Computed values

compound; space group; system; method; result
cubic perovskite F3HgRb; Pm-3m; -; r²SCAN; net magnetic moment μ 0.0 Bohr magnetons per atom
AlBaGe; P-6m2; (10-11) surface plane; PET-MAD; "energy of the NH3 dissociation transition state, optimised and evaluated with a machine-learned interatomic potential 0.27 eV; ΔE_ads of undissociated NH3 (relaxed and computed with an ML potential) -0.69 eV; machine-learned force field (MLFF) energy of side-by-side NH3 dissociation products at MLFF-optimized geometries -0.52 eV"
CuO8Ta3; C2/c; nitrogen at the oxygen position; the study of a defect (r2SCAN, against HSE06's band edges, with one trapped carrier's self-interaction removed); E_form (mid-gap Fermi level, growth conditions favoring the defect) 2.54 eV
Heusler Cu2InLu; Fm-3m; (3 3 1) surface plane; r²SCAN; specific surface energy 1.5 J/m2